Computed values

Within LAK on r2SCAN geometries, an O atom (bonded to 1 In, 1 Ga and 1 Zn at 1.79 to 2.16 Å) in InGaZnO4 (amorphous, low density, 5.53 g/cm³) (pristine, quenched model 6) (remark: such values missed their lab check; a learned potential made the glass) is found to have a ¹⁷O quadrupolar coupling constant C_Q of -5.04 MHz.
Within rev-vdW-DF2, Ir(CH2CHCH2)2* -> Ir(CH2CHCH2)(CH2CHCH)* + H* on IrSi(011) with Si termination, in the b < a < c setting (remark: this method missed its lab check) is found to have an activation energy from the adsorbed reactant of 0.95 eV.
A neutral Sn atom on Ge's site in H-terminated Ge(001)-(2×1) (in-plane supercell area 1.28 nm²) was studied in rev-vdW-DF2//r2SCAN+rVV10 (remark: r2SCAN+rVV10 missed its lab check), where its E_seg, 9th → 1st (outermost) layer (negative if favorable) equals -0.09 eV, its segregation energy from the ninth to the second atomic layer, negative if favourable equals -0.10 eV, its third-layer segregation energy between the dimer rows, referenced to the ninth layer, negative if favourable equals -0.18 eV, its energy of the atom in the third layer under a dimer row relative to the ninth layer equals 0.08 eV, its E_seg, 9th → 4th layer, between dimer rows (negative if favorable) equals -0.11 eV and its segregation energy from the ninth to the fourth atomic layer (under a dimer row), negative if favourable equals 0.10 eV.
Within ωB97M-V/SMD//B3LYP-D4 with 12 explicit outer waters, aqueous [MoO2Cl2(H2O)2] (octahedral, singlet) is found to have a sum of IAO charges on the outer-shell water molecules of 0.22 e.
Within PBE0-D3(BJ)//ωB97X-D3(BJ), the gas-phase dissociative ionization e⁻ + SiMeCl → SiMe + Cl⁺ + 2 e⁻ (remark: not checked against measurements) is found to have a thermochemical threshold Eth(0 K) of 17.46 eV.
Within rev-vdW-DF2//r2SCAN+rVV10, the TiCl4/anatase TiO2(101) adsorption system with a bare substrate (0.86 intact molecules per nm²) (remark: not checked against measurements) is found to have an adsorption energy (negative if bound) of -1.30 eV.
The reaction O-H* + Ru(dmbd)(CO)3 → O-Ru(CO)3(dmbd·H)* (Ru(dmbd)(CO)3 = tricarbonyl(2,3-dimethylbutadiene)ruthenium) at a full inhibitor layer of acetic acid (bound by AcOH + OH* → C2H3O2* + H2O; 0.7 per nm²) on methyl-terminated amorphous SiO2 with residual OH (2.8 Si-CH3 and 1.4 OH per nm²), a model of SiOCH (1.45 nm² surface unit cell, gas-phase pressure of 10 Pa) was studied in transition-state theory on ωB97M-V//r2SCAN+rVV10 (remark: not checked against measurements; an unconfirmed saddle; one patch of a glass that a learned potential made; the slab may have a lower form; with estimated vibrations), where its log10 k_fwd (k_fwd in s⁻¹, adsorbed reactant) at 250 °C equals -10.4.
Within PBEsol on r2SCAN geometries, Zn on Ta's site in amorphous Ta2N (mean over sites) (remark: not checked against measurements; a learned potential made the glass; only 1 site gave a value; sites were chosen for an easy hop of the host's atom) is found to have a binding energy with an adjacent tantalum vacancy, positive when binding is favorable of 0.35 eV.
The reaction 1/2 S2(g) → S(surface) on S-covered Ni(111) at a coverage of 1.6 S atoms/nm², starting from the clean surface (0.62 nm² slab cell) was studied in RPBE//r2SCAN+rVV10 (remark: r2SCAN+rVV10 missed its lab check; its electronic state is in doubt), where its average reaction energy from zero to this coverage equals -2.21 eV.
Within ωB97M-V//ωB97X-D3(BJ), the gas-phase ligand exchange Hf(N(CH3)2)4 + AlH3 → HfH(N(CH3)2)3 + AlH2(N(CH3)2) (remark: not checked against measurements) is found to have a reaction enthalpy ΔHr (298 K) of -6.5 kJ/mol, a ΔGr at 1 bar and 100 °C of -10.3 kJ/mol, a ΔGr at 1 bar and 200 °C of -12.8 kJ/mol, a ΔGr at 1 bar and 300 °C of -15.5 kJ/mol and a ΔGr at 1 bar and 400 °C of -18.4 kJ/mol.
Within harmonic transition-state theory on RPBE//rev-vdW-DF2, Ru(OH)(a) → Ru(a) + OH(a) on the (10-15) face of ruthenium is found to have a log10 of the rate constant of the forward reaction in s⁻¹ at 200 °C of 9.0, a log10 of the rate constant of the forward reaction in s⁻¹ at 300 °C of 9.8, a log10 of the rate constant of the forward reaction in s⁻¹ at 400 °C of 10.3 and a log10 of the backward rate constant in site⁻¹ s⁻¹ at 300 °C and unit coverages of 7.9.
Within LAK on r2SCAN geometries, a Ga atom (bonded to 4 O; 3.52 Å from the defect) at an O vacancy (charge +2; the missing O was bonded to 3 Ga; nearest metals Ga at 2.0 Å, Ga at 2.1 Å, Ga at 2.2 Å, Ga at 2.9 Å and Ga at 3.5 Å) in amorphous In-Ga-Zn-O (In:Ga:Zn = 1:4:1) (remark: such values missed their lab check; a learned potential made the glass; includes a lasting rearrangement of the glass) is found to have a ⁷¹Ga NMR quadrupolar coupling parameter C_Q of 15.2 MHz.